| crystal | symmetry | case | functional | result |
|---|---|---|---|---|
| AlN | P63mc | ordered alloy with gallium at a site fraction x = 1/8 on the aluminum sublattice, wurtzite phase, neutral Al7GaN8 cell with P3m1 symmetry, under uniaxial tensile stress in the [0001] direction | r2SCAN | length of the most stretched Al–N bond at 0% tensile strain 1.907 Å; length of the most stretched Al–N bond at 1% tensile strain 1.917 Å; length of the most stretched Al–N bond at 2.5% tensile strain 1.933 Å; length of the most stretched Al–N bond at 5% tensile strain 1.966 Å; length of the most stretched Al–N bond at 7.5% tensile strain 2.007 Å; length of the most stretched Al–N bond at 10% tensile strain 2.059 Å |
| GaN | P63mc | ordered alloy with aluminum at a site fraction x = 1/6 on the gallium sublattice, WZ structure, P31m Ga5AlN6 cell, charge state q = 0, (10-10)[-12-10] shear loading, other σ_ij = 0 | r2SCAN | bond distance r_Al–N (bond with the largest elongation, shear strain 17.5%) 1.930 Å; bond distance r_Al–N (bond with the largest elongation, shear strain 21%) 1.939 Å; bond distance r_Al–N (bond with the largest elongation, shear strain 24.5%) 1.949 Å; bond distance r_Al–N (bond with the largest elongation, shear strain 28%) 1.957 Å; bond distance r_Al–N (bond with the largest elongation, shear strain 31.5%) 1.964 Å |